Computed values

Compound  Symmetry  System  Functional  Remark  Result  lab value
Co2Fe6N  I4/mmm, #139  -  DFT-HSE06  doubtful: it includes the strain energy of another functional's geometry  ΔH_f -0.2 eV/atom  -
HfO6SiSn2  R3, #146  -  rVV10  -  hole effective mass m_h* harmonically averaged over directions 0.516 mₑ; polycrystalline shear modulus in the Voigt-Reuss-Hill approximation 27.89 GPa; polycrystalline Young's modulus (Hill) 69.67 GPa; elastic stiffness constant C11 181.8 GPa; elastic stiffness constant C12 68.04 GPa  -
Mo6V  R-3m, #166  (10-11) surface plane, 7.5 Å thick film  r2SCAN+rVV10  -  work function 4.2 eV  -
Ca3Ir2Si4  C2/m, #12  neutral Ir antisite on the Si site (next to 3 Ir), cell size N_atoms = 27  DFT-HSE06  -  density of states within about 0.4 eV of the Fermi energy 0.350 states/eV per atom  -
Ni2ScZr  Fm-3m, #225  (110) surface plane, 8.9 Å thick film  DFT-PBEsol  -  surface formation energy 1.5 J m-2  -
SiGe  P21/m  As substituting for Ge (next to 1 Ge and 3 Si), 25% As  MS2  -  calculated largest eigenvalue gap in the neighborhood of the Fermi level 0.534 eV; calculated HOMO-LUMO gap 0.000 eV  Si0.5Ge0.5 (alloy, amorphous): optical gap = 1.45 eV (film, hydrogenated a-Si,Ge:H, about 50 at.% Ge, glow discharge, Tauc plot)
CdCu2SSe3Si  Cm, #8  (010) surface plane, 8.0 Å thick film  DFT-HSE06  -  calculated band-gap energy 2.3 eV  -
MnFe6Ga  P-6m2  neutral Fe vacancy (site 2 of 2), 24-atom cell, from the pure elements  DFT-HSE06  doubtful: it includes the strain energy of another functional's geometry  defect formation energy 0.9 eV  -